Calculated properties

a-SiO2 surface, OH coverage 4.1 nm⁻², etch step (*O)2SiF2 + H2O(g) → (*O)SiF2(OH) + *OH (H2O breaking the Si-O back bond; once the site has reacted with 1 HF), initial bond lengths at one Si site: Si–F 1.57 and 1.58 Å, Si–O 1.59 and 1.61 Å, cell area 1.45 nm² by transition-state theory on RPBE//r2SCAN+rVV10 (remark: r2SCAN+rVV10 missed its lab check on barriers; one patch of a glass that a learned potential made; one site of one small amorphous model; the surface is metastable, as it has a lower form) → log10(rate/s⁻¹) per free site, from the gas at 1 Torr and 25 °C -16.3, log10(rate/s⁻¹) per free site, from the gas at 1 Torr and 250 °C -8.6, log10(rate/s⁻¹) per free site, from the gas at 1 Torr and 600 °C -4.3, log10 of the kinetic constant in s⁻¹ for the adsorbed molecule passing over the barrier at 25 °C -10.2, log10 of the kinetic constant in s⁻¹ for the adsorbed molecule passing over the barrier at 250 °C -0.7, log10 of the kinetic constant in s⁻¹ for the adsorbed molecule passing over the barrier at 600 °C 4.4
otherwise Br-covered Si(001)-2×1, reaction SiH2Cl2(g) → SiHCl2* + H* (dissociative adsorption) at the two atoms of one dimer (bare Si and bare Si), 2.36 nm² cell by transition-state theory on r2SCAN+rVV10 (remark: this method missed its lab check on barriers) → log10(rate/s⁻¹) per free site from the gas at 1 Torr, 400 °C 2.5, log10(rate/s⁻¹) per free site from the gas at 1 Torr, 600 °C 2.2, log10(rate/s⁻¹) per free site from the gas at 1 Torr, 800 °C 2.1, log10(rate/s⁻¹) per free site from the gas at 1 Torr, 1000 °C 2.0, log10[k(400 °C)/s⁻¹], starting from the adsorbed state 9.6, log10[k(600 °C)/s⁻¹], starting from the adsorbed state 10.2
otherwise hydrogen-covered silicon (110) surface, reaction Si2H6(g) → Si2H5* + H* (dissociative adsorption) at two bonded surface atoms (bare Ge and bare Ge), surface cell area 1.25 nm² by transition-state theory on HSE06-D3(BJ)//r2SCAN+rVV10 with a CCSD(T) cluster correction (remark: r2SCAN+rVV10 missed its lab check on barriers) → log10(rate/s⁻¹) per free site from the gas at 1 Torr, 400 °C -0.6, log10(rate/s⁻¹) per free site from the gas at 1 Torr, 600 °C 0.0, log10(rate/s⁻¹) per free site from the gas at 1 Torr, 800 °C 0.4, log10(rate/s⁻¹) per free site from the gas at 1 Torr, 1000 °C 0.7, log10[k(400 °C)/s⁻¹], starting from the adsorbed state 6.8, log10[k(600 °C)/s⁻¹], starting from the adsorbed state 7.9
β-Si3N4(0001) with 6.0 NH2 and 6.0 NH per nm², reaction N-WF5* + NH3 → N-WF4(NH2)* + HF (co-reactant's ligand exchange; following N-H* + WF6 → N-WF5* + HF; the grafted W is bonded to one N of the surface; one surface proton has also moved), 1.50 nm² cell by transition-state theory on HSE06-D3(BJ)//r2SCAN+rVV10 (remark: r2SCAN+rVV10 missed its lab check on barriers; the products lie above the transition state) → log10(rate/s⁻¹) per free site from the gas at 1 Torr, 100 °C -5.2, log10(rate/s⁻¹) per free site from the gas at 1 Torr, 200 °C -4.0, log10(rate/s⁻¹) per free site from the gas at 1 Torr, 300 °C -3.1, log10(rate/s⁻¹) per free site from the gas at 1 Torr, 400 °C -2.5, log10[k(100 °C)/s⁻¹], starting from the adsorbed state 0.0, log10[k(200 °C)/s⁻¹], starting from the adsorbed state 2.2
Ge(111):Cl (1 Cl per top Ge), etch step (*Ge)3GeCl + H2O(g) → (*Ge)3Ge(OH) + HCl(g) (H2O replacing Cl), 1.25 nm² supercell by transition-state theory on HSE06-D3(BJ)//r2SCAN+rVV10 with a CCSD(T) cluster correction (remark: r2SCAN+rVV10 missed its lab check on barriers) → log10(r/s⁻¹) for barrier crossing per vacant site from the gas at 1 Torr and 25 °C -14.1, log10(r/s⁻¹) for barrier crossing per vacant site from the gas at 1 Torr and 250 °C -7.4, log10(r/s⁻¹) for barrier crossing per vacant site from the gas at 1 Torr and 600 °C -3.8, log base 10 of the per-second reaction rate constant of the adsorbed species at 25 °C -7.5